[transition-state theory on rev-vdW-DF2//r²SCAN+rVV10] amorphous SiO2 with 4.1 OH per nm², reaction O-H* + MoO2Cl2 → O-MoO2Cl* + HCl at a full inhibitor layer of 2,2,6,6-tetramethyl-3,5-heptanedione (enol) (bound by Hthd + OH* → C11H19O2* + H2O; 1.4 per nm²), 1.45 nm² cell, gas at 10 Pa (remark: not checked against measurements; one patch of a glass that a learned potential made; the reference layer relaxed to a lower form; the slab has a lower form; with estimated vibrations): activation energy for reaction out of the adsorbed state from the Arrhenius equation at 400 °C = 0.80 eV, log10 of the surface reaction rate constant relative to the adsorbed state, k in s⁻¹, T = 400 °C = 7.2, log10(k_rev/s⁻¹) at 400 °C = 10.4, log10 of the probability of reaction per gas-surface collision at 400 °C = -7.3